crystal, case, functional, remark, relative energy with respect to the ferroelectric Pca2_1 phase [meV per formula unit]
"non-polar orthorhombic (Pbcn) HfO2 with Y on 6.25% of the cation sites and compensating vacancies on 1.56% of the O sites, with the dopants filling adjacent cation planes in turn, normal to the polar phase's b axis", "stress-free, Hf30Y2O63 cell", r2SCAN, not checked against measurements, 46.1
tetragonal (P42/nmc) phase of HfO2 with cation-site Y on 12.5% of cation sites and anion-site F on 6.25% of anion sites, "zero pressure, one Hf28Y4O60F4 SQS", r2SCAN+rVV10, "this method missed its lab check; the tetragonal cell is distorted, and is tetragonal only on average", 36.6
m-Hf0.5Zr0.5O2 (space group P21/c) with substitutional Y at 6.25% of cation sites and F at 3.12% of anion sites, "zero pressure, one Hf15Zr15Y2O62F2 SQS", HSE06 on r2SCAN+rVV10 geometries, not checked against measurements, -58.7
"Mn-doped m-HfO2 (P21/c), 6.25 cat% Mn, with 3.12% compensating O vacancies", "zero pressure, one Hf30Mn2O62 SQS", PBEsol, not checked against measurements, -55.2